AgCu3Sb4 (Cm, monoclinic) by RPA@r²SCAN (remark: doubtful: it includes the strain energy of another functional's geometry) → mixing enthalpy with respect to Cmcm AgSb and Cmcm CuSb 24.33 meV/atom